DFT results

RuPtZnAl (F-43m) by DFT-LDA (remark: doubtful: it includes the strain energy of another functional's geometry) -> enthalpy of formation -0.6 eV/atom
TiIr2 (C2/m), Pt substituting for Ir (next to 7 Ir and 5 Ti), 1 in 24 by DFT (PBEsol) -> energy of substitution -0.3 eV
HfZr2S3Se3, neutral Zr vacancy (site 2 of 2) in a sheet, 27-atom cell, from the pure elements by r2SCAN meta-GGA -> formation energy E_f 7.0 eV
orthorhombic Zr7HfN8O4 (Imm2) by DFT (PBEsol) (remark: doubtful: it relaxed to a cell whose proportions differ from the given one's by over 8%) -> enthalpy of formation -2.2 eV/atom
chalcopyrite AlCuS2, Sn substituting for Cu, 1 in 10 by HSE06 hybrid DFT (remark: doubtful: it includes the strain energy of another functional's geometry) -> energy of substitution 3.7 eV
Co3Ni3Cu4 (P3m1), Zn substituting for Ni (next to 6 Co and 6 Ni), 11.1% Zn by DFT (PBEsol) -> electronic density of states near the Fermi level (within about 0.4 eV) 0.848 states/eV per atom, electron spin polarization in an energy window around EF -41.74 %, total magnetization of the cell 16.77 Bohr magnetons, maximum atom-resolved spin moment 1.637 Bohr magnetons
orthorhombic Al2In2NAs3 (Amm2), neutral vacancy on the As sublattice (site 2 of 2), 32-atom cell by DFT-LDA -> electronic density of states near the Fermi level (within about 0.4 eV) 0.122 states/eV per atom
monoclinic Al6NP4As (Pm), neutral P on the As site, 48-atom cell, from the pure elements by DFT-LDA (remark: doubtful: it includes the strain energy of another functional's geometry) -> formation energy E_f -0.4 eV
tetragonal YSeF (P4/nmm), O substituting for F, 1 in 16 by r2SCAN meta-GGA -> calculated max. energy gap near EF 1.545 eV, calculated energy gap between occupied and unoccupied states 0.000 eV
kyanite (Al2SiO5), In substituting for Si (site 1 of 2), 1 in 4 by PBEsol+SOC -> total magnetization of the cell 1 Bohr magnetons, maximum atom-resolved spin moment 0.367 Bohr magnetons, max. abs. orbital moment on a single atom 0.001 Bohr magnetons
BaSr3O3 (R3m) by r2SCAN meta-GGA -> volume per atom 28 Å³ per atom
rhombohedral Sn3Te4 (R-3m), neutral Ne in an interstitial position, 28-atom cell, Sn-rich by MS2 (remark: doubtful: it includes the strain energy of another functional's geometry) -> formation energy E_f 0.5 eV
tetragonal Pt2YLa2 (P4/mbm), neutral Y on the Pt site, 30-atom cell by WC -> electronic density of states near the Fermi level (within about 0.4 eV) 1.042 states/eV per atom
trigonal Hf6BGe2 (P31m) by SCAN+rVV10 -> electronic density of states near the Fermi level (within about 0.4 eV) 0.637 states/eV per atom
monoclinic WBaO4 (C2/c), As substituting for W, 1 in 4 by HSE06 hybrid DFT -> lattice parameter a 5.619 angstrom, unit-cell edge length c 12.80 angstrom, average nearest-neighbor distance at the 4-coordinate dopant site 1.687 angstrom, lattice volume change on a per-atom basis -0.756 %
orthorhombic ordered CdS0.5Te0.5 (Pmn2_1), (1 0 0) facet, 13.1 Å film by HSE06 hybrid DFT -> specific surface energy 0.3 J/m^2
monoclinic Ti2CPb (C2/m) by r2SCAN meta-GGA -> bulk modulus 124 GPa
Ca4AlSn3 (I4/mcm), (101) surface, 5.3 Å film by HSE06 hybrid DFT -> workfunction 3.0 eV
orthorhombic ordered PbS0.8Te0.2 (Immm) by PET-OMAD-S (machine-learned potential) -> lowest q = 0 optical phonon frequency ν_opt (minus sign if imaginary) -25.46 cm-1
tetragonal Al5NP4 (I-4), neutral vacancy on the Al sublattice (next to 4 P), 30-atom cell, from the pure elements by BLYP+D3 (remark: doubtful: it includes the strain energy of another functional's geometry) -> formation energy E_f 4.9 eV
Pd3Au3Cu2 (Immm), (100) surface, 3.9 Å film by EAM (force field) -> specific surface energy 1.4 J/m^2
trigonal Ga2CdSiO6 (P-3m1), neutral Cd on the Ga site, 40-atom cell by N12-SX -> calculated max. energy gap near EF 2.099 eV, calculated energy gap between occupied and unoccupied states 0.000 eV, total magnetization of the cell 1 Bohr magnetons, maximum atom-resolved spin moment 0.299 Bohr magnetons
Sc4CSe3 (I4/mmm) by DFT (PBEsol) -> volume per atom 18 Å³ per atom
Rb2LiRhH6 (P-3m1), neutral Li vacancy, 60-atom cell by HISS -> calculated max. energy gap near EF 3.073 eV, calculated energy gap between occupied and unoccupied states 0.846 eV, total magnetization of the cell 1 Bohr magnetons, maximum atom-resolved spin moment 0.150 Bohr magnetons